Calculated properties

| formula | symmetry | method | result |
|---|---|---|---|
| As$_{3}$Sb | #59 | r2SCAN | interband imaginary permittivity ε″ at 0.5 eV 72; interband imaginary permittivity ε″ at 0.75 eV 51; interband imaginary permittivity ε″ at 1 eV 37; interband imaginary permittivity ε″ at 1.25 eV 34; interband imaginary permittivity ε″ at 1.5 eV 28; interband imaginary permittivity ε″ at 2 eV 22 |
| DyRu₂Ge₂ | No. 139 | r2SCAN | unscreened Drude ħω_p 4.39 eV; smallest principal value of unscreened ħω_p 3.81 eV; lowest plasmon energy 15.47 eV; solar-weighted absorptance of an optically thick sample 50 %; T$_{lum}$ (film thickness 10 nm) 30 %; hyperbolic window width 0.00 eV |